{"compound": "Ru1 V1", "space_group": "Imma", "method": "BEEF-vdW", "N(E) within ~0.2 eV of E_F [states/eV per atom]": 0.946, "average Fermi velocity [10⁵ m/s]": 3.510}
{"compound": "Pb2 Sn1 Te4 Zn1", "space_group": "P4/mmm", "method": "LDA", "N(E) within ~0.2 eV of E_F [states/eV per atom]": 0.230}
{"compound": "Fe1 Ir2 W1", "space_group": "P4/mmm", "system": "using the NbFeIr2 cell parameters", "method": "mTASK", "N(E) within ~0.2 eV of E_F [states/eV per atom]": 0.401, "average Fermi velocity [10⁵ m/s]": 5.494, "spin polarization P close to the Fermi level [%]": -30.32, "highest spin magnetic moment among all atomic sites [Bohr magnetons]": 2.959}
{"compound": "Co1 Ir2 Sc1", "space_group": "P4/mmm", "method": "PBEsol+SOC", "N(E) within ~0.2 eV of E_F [states/eV per atom]": 1.187, "highest spin magnetic moment among all atomic sites [Bohr magnetons]": 0.547, "max. abs. orbital moment on a single atom [Bohr magnetons]": 0.061}
{"compound": "C1 N1 Si2 Ti4", "space_group": "P-3m1", "method": "r2SCAN+D3(BJ)-ATM", "N(E) within ~0.2 eV of E_F [states/eV per atom]": 0.368}
{"compound": "Hf2 Mo1 Se4 Te2", "space_group": "P-6m2", "system": "using the W2MoSe4Te2 cell parameters", "method": "rev-vdW-DF2", "N(E) within ~0.2 eV of E_F [states/eV per atom]": 0.357}
{"compound": "SrCa3Cu4", "space_group": "P3m1", "system": "+2% uniaxial strain along [1-100]", "method": "HSEsol", "N(E) within ~0.2 eV of E_F [states/eV per atom]": 0.438}
{"compound": "B1 CdTe", "system": "+1.6% strain along [001], no Poisson relaxation", "method": "GGA-PBEsol", "N(E) within ~0.2 eV of E_F [states/eV per atom]": 0.466, "average Fermi velocity [10⁵ m/s]": 5.889, "energy relative to the unstrained structure [meV per atom]": 1.760, "σ (uniaxial, tension positive) [GPa]": 1.438}